Calculated properties

Q: What does r2SCAN+rVV10 give for P42/mnm ZnF2(110) on F-43m CuI(110)?
A: The ideal work of separation (W_sep) is 0.217 J/m^2, the shortest nearest-neighbour distance across the interface is 2.44 Å and the interface dipole (ID) is 0.195 eV.